Computed values

BiCuTe2 (space group Pnma); r2SCAN+rVV10; density: 7.30 g/cm³; decomposition energy (negative if stable): 49 meV/atom; cohesive energy: 3.04 eV/atom
Na3Ba9Rh2 (space group P-3m1); r2SCAN; density: 3.46 g/cm³; decomposition energy (negative if stable): -7 meV/atom; cohesive energy: 2.48 eV/atom; N(EF): 0.64 per eV per atom
SnS2 (space group I4/mcm); r2SCAN+rVV10; density: 4.55 g/cm³; decomposition energy (negative if stable): 296 meV/atom; cohesive energy: 3.43 eV/atom; N(EF): 0.04 per eV per atom [observed: SnS2 (P-3m1): cohesive energy = 3.49 eV per atom (heats of formation); SnS2 (berndtite, P-3m1): density = 4.5 g/cm³ (synthetic)]
Nb6Cr7 (space group R-3m); PBEsol; density: 8.21 g/cm³; decomposition energy (negative if stable): 37 meV/atom; N(EF): 1.01 per eV per atom
CoAl2 (space group Fd-3m); revTPSS; density: 4.81 g/cm³; N(EF): 0.49 per eV per atom
NiNb3Se6 (space group P6322); r2SCAN; density: 6.77 g/cm³; decomposition energy (negative if stable): 6 meV/atom; cohesive energy: 4.83 eV/atom; N(EF): 0.34 per eV per atom
Sc5Zr3N8 (space group R-3m); r2SCAN; density: 5.45 g/cm³; decomposition energy (negative if stable): 3 meV/atom; cohesive energy: 6.85 eV/atom; N(EF): 0.21 per eV per atom
Ba6Ru3O12Cl2 (space group P-3m1); r2SCAN; density: 5.21 g/cm³; decomposition energy (negative if stable): 11 meV/atom; cohesive energy: 5.27 eV/atom
BaGeF6 (space group R-3m); r2SCAN; density: 4.87 g/cm³; decomposition energy (negative if stable): -123 meV/atom; cohesive energy: 4.77 eV/atom [observed: density = 4.56 g/cm³]
Y2ZrO5 (space group P21/c); r2SCAN; density: 5.40 g/cm³; decomposition energy (negative if stable): 53 meV/atom; cohesive energy: 7.31 eV/atom
MgZnS2 (space group P-4m2); r2SCAN; density: 3.03 g/cm³; decomposition energy (negative if stable): 29 meV/atom; cohesive energy: 3.56 eV/atom
Ba5Al2Si2 (space group Immm), no spin; r2SCAN; density: 3.85 g/cm³; cohesive energy: 3.29 eV/atom; N(EF): 0.759 per eV per atom
GaSn3Bi (space group P21/m); r2SCAN+rVV10; density: 7.79 g/cm³; decomposition energy (negative if stable): 148 meV/atom; cohesive energy: 3.05 eV/atom; N(EF): 0.47 per eV per atom
Ba2CuO2Br (space group R-3m); r2SCAN+rVV10; density: 4.85 g/cm³; decomposition energy (negative if stable): -6 meV/atom; cohesive energy: 4.90 eV/atom
K2Zn3Te4 (space group Ibam); r2SCAN+rVV10; density: 4.69 g/cm³; decomposition energy (negative if stable): 20 meV/atom; cohesive energy: 2.67 eV/atom
Nb3GeN (space group Cmcm); r2SCAN; density: 8.37 g/cm³; decomposition energy (negative if stable): 27 meV/atom; cohesive energy: 6.41 eV/atom; N(EF): 0.40 per eV per atom